{"formula": "CH₃C(CH₂)C(CH₂)CH₂_ads on ruthenium (101̄5)", "xc": "rev-vdW-DF2", "net Bader charge on the adsorbate [e]": -0.52, "work function change on adsorption (one adsorbate per 1.35 nm²) [eV]": -0.49, "highest harmonic wavenumber of the adsorbate [cm-1]": 3059}